Computed values

Task: estimate the r2SCAN+U result for CsCrCl₃ (cesium chromium trichloride) (space group C2/c, No. 15).
Answer: calculated density 3.36 g/cc and decomposition energy ΔE_d (compound minus competing phases) -24 meV atom⁻¹

Task: estimate the r²SCAN result for CoNi3Si2 (space group P-3m1).
Answer: calculated density 7.58 g/cc, decomposition energy ΔE_d (compound minus competing phases) 54 meV atom⁻¹, cohesive energy (E_coh) 5.09 eV/atom and DOS(E_F) 0.43 per eV per atom

Q: What does r2SCAN+rVV10 give for Cs₂AuI₇ (space group I4/mmm, No. 139)?
A: The calculated density is 4.89 g/cc, the decomposition energy ΔE_d (compound minus competing phases) is 28 meV atom⁻¹ and the cohesive energy (E_coh) is 2.32 eV/atom.

Q: What does r²SCAN give for LuMn₂Si₂ (space group I4/mmm, No. 139)?
A: The calculated density is 7.45 g/cc, the decomposition energy ΔE_d (compound minus competing phases) is -49 meV atom⁻¹, the cohesive energy (E_coh) is 4.64 eV/atom and the DOS(E_F) is 0.37 per eV per atom.

Task: estimate the r²SCAN result for W₂CoIr₄Ga (space group P4/mmm, No. 123).
Answer: calculated density 18.45 g/cc, cohesive energy (E_coh) 6.78 eV/atom and DOS(E_F) 0.41 per eV per atom

Q: What does r²SCAN give for LuYSc₂O₆ (space group Pmn2₁, No. 31)?
A: The calculated density is 6.19 g/cc, the decomposition energy ΔE_d (compound minus competing phases) is 30 meV atom⁻¹ and the cohesive energy (E_coh) is 7.19 eV/atom.

Task: estimate the GGA-PBE result for TaIr₄Cu₅ (space group P4/mmm, No. 123).
Answer: calculated density 15.53 g/cc, decomposition energy ΔE_d (compound minus competing phases) 50 meV atom⁻¹, cohesive energy (E_coh) 5.73 eV/atom and DOS(E_F) 0.55 per eV per atom

Q: What does GGA-PBE give for perovskite rubidium calcium hydride?
A: The calculated density is 2.28 g/cc and the cohesive energy (E_coh) is 2.28 eV/atom.

Task: estimate the r2SCAN+rVV10 result for CsCuTe4 (space group P212121).
Answer: calculated density 5.58 g/cc, decomposition energy ΔE_d (compound minus competing phases) 3 meV atom⁻¹ and cohesive energy (E_coh) 2.89 eV/atom

Q: What does r²SCAN give for NaAlGe₂O₆ (space group P4̄, No. 81)?
A: The calculated density is 3.22 g/cc, the decomposition energy ΔE_d (compound minus competing phases) is 54 meV atom⁻¹ and the cohesive energy (E_coh) is 5.14 eV/atom.

Task: estimate the r²SCAN result for SrFe2OSe2 (space group Pmmn).
Answer: calculated density 4.98 g/cc, decomposition energy ΔE_d (compound minus competing phases) 29 meV atom⁻¹ and cohesive energy (E_coh) 4.55 eV/atom

Task: estimate the GGA-PBE result for YBC3 (space group Pmc21).
Answer: calculated density 4.54 g/cc, decomposition energy ΔE_d (compound minus competing phases) 283 meV atom⁻¹, cohesive energy (E_coh) 6.83 eV/atom and DOS(E_F) 0.18 per eV per atom